Simulation summary

RPBE//r²SCAN+rVV10 gives the reaction HCl(g) → HCl(surface, split or whole) on Si(111), each top Si atom capped by one H, after adsorption of 0.9 HCl nm⁻² (periodic surface cell, 1.15 nm² in area) (remark: r2SCAN+rVV10 missed its lab check on metals; a rebuilt layer, which a real surface needn't reach) a ΔEr averaged over coverage from 0 to this value of 0.03 eV.
r²SCAN+rVV10 predicts that the reaction O(g) → O(surface) on initially bare Al(111), after adsorbing 4.8 O per nm² (0.83 nm² cell) (remark: this method missed its lab check) has a ΔEr averaged over coverage from 0 to this value of -7.66 eV.